Simulation summary

crystal; symmetry; system; functional; remark; result
Ni3Pt2Fe2; C2/m; -; r2SCAN; -; magnetic moment 1.24 μB per atom
SnIn2ZnAs4; I-42m; substitutional tellurium impurity at the arsenic site, site fraction 1/16; HSE06; doubtful; ΔE_sub 0.66 eV